{"compound": "IrCo₇", "space_group": "R3̄m, No. 166", "system": "(112̄0) slab, 5.1 Å film", "method": "r2SCAN", "remark": "doubtful: the cells may be in different spin or electronic states, so their differences needn't come from the stated change", "surface formation energy [J m-2]": 2.5}